DFT results

Crystal  Case  Functional  Remark  Result
a shorted capacitor of polar (Pca21) ZrO2 (111) between Ru(0001) electrodes  10 cation planes thick, hcp Ru strained to fit the film, abrupt single-domain model, polarization counted from cubic fluorite  r2SCAN+rVV10  this method missed its lab check; includes any change in the interface's bonding  electron barrier change ΔΦ$_{n}$ upon polarization switching (away from the electrode minus toward it) -0.25 eV; effective screening length of the metal–ferroelectric interface -0.032 Å
w-Al$_{0.67}$Sc$_{0.33}$N(0001) capacitor (Pt(111) electrodes, shorted, V = 0)  8 cation planes thick, ordered alloy with zigzag chains of the rarer cation, fcc Pt strained to fit the film, single domain, with 1/3 F added for each outermost cation at its top interface, at the bottom electrode  PBEsol on r2SCAN+rVV10 geometries  the same calculation in r2SCAN+rVV10 missed its lab check; an interface reacted; includes any change in the interface's bonding  electron barrier change ΔΦ$_{n}$ upon polarization switching (away from the electrode minus toward it) -0.43 eV
TiN/o-Hf$_{0.5}$Zr$_{0.5}$O$_{2}$/TiN stack in short circuit ((001)-oriented Pca2_1 film, Ti-terminated (111) electrodes)  8 cation planes thick, ordered alloy, rock-salt TiN strained to fit the film, abrupt single-domain model, polarization counted from cubic fluorite, with 1/2 O added for each outermost cation at its top interface, at the bottom electrode  spin-polarized r2SCAN+rVV10 on geometries relaxed without spin  the same calculation in r2SCAN+rVV10 missed its lab check; electrons in the film probably pin an interface's barrier; includes any change in the interface's bonding  electron barrier change ΔΦ$_{n}$ upon polarization switching (away from the electrode minus toward it) 0.45 eV
w-Al$_{0.67}$Sc$_{0.33}$N(0001) capacitor (Mo(110) electrodes, shorted, V = 0)  8 cation planes thick, ordered alloy with zigzag chains of the rarer cation, bcc Mo strained to fit the film, single domain, with Y in place of all the outermost cations at its top interface, at the bottom electrode  TASK on r2SCAN+rVV10 geometries  the same calculation in r2SCAN+rVV10 missed its lab check; an interface reacted; carriers spilled into the film in r2SCAN+rVV10, so barriers and fields reflect a pinned band edge, not the interface; includes any change in the interface's bonding  electron barrier change ΔΦ$_{n}$ upon polarization switching (away from the electrode minus toward it) -0.57 eV
a shorted capacitor of polar (Pca21) Hf0.5Zr0.5O2 (111) between Rh(111) electrodes  6 cation planes thick, ordered alloy, fcc Rh strained to fit the film, abrupt single-domain model, polarization counted from cubic fluorite, with 1/2 O removed and 1/2 N added for each outermost cation at its top interface, at the bottom electrode  PBEsol with a finer k-mesh on r2SCAN+rVV10 geometries  the same calculation in r2SCAN+rVV10 missed its lab check; includes any change in the interface's bonding  electron barrier change ΔΦ$_{n}$ upon polarization switching (away from the electrode minus toward it) -0.16 eV
shorted VN/BaTiO$_{3}$/VN ferroelectric capacitor (tetragonal P4mm film, all layers (001)-oriented)  16 cation planes thick, ending in TiO2 below and BaO above, rock-salt VN strained to fit the film, abrupt single-domain model, at the bottom electrode  spin-polarized r2SCAN+rVV10 on geometries relaxed without spin  the same calculation in r2SCAN+rVV10 missed its lab check; carriers spilled into the film in r2SCAN+rVV10, so barriers and fields reflect a pinned band edge, not the interface; includes any change in the interface's bonding  electron barrier change ΔΦ$_{n}$ upon polarization switching (away from the electrode minus toward it) -0.06 eV